Simulation summary

1. orthorhombic CaBr$_{2}$, (100) plane strained biaxially by +2.4%, remaining dimensions unchanged: MACE-MPA-0 (machine-learned potential) (remark: without LO-TO splitting) highest phonon wavenumber at q = 0 (without LO–TO splitting) 185 cm^-1
2. Cs$_{3}$GaO$_{3}$ [C2/m, monoclinic]: DFT-PBE mean atomic volume 24.3 Å³/atom
3. Zn$_{6}$S$_{4}$SeTe [P3m1, trigonal]: DFT-PBEsol mean atomic volume 21.1 Å³/atom
4. BiSc$_{2}$N$_{3}$ [Immm, orthorhombic]: PET-MAD-S 1.6+D3(BJ) (machine-learned potential) (remark: without LO-TO splitting) highest phonon wavenumber at q = 0 (without LO–TO splitting) 504 cm^-1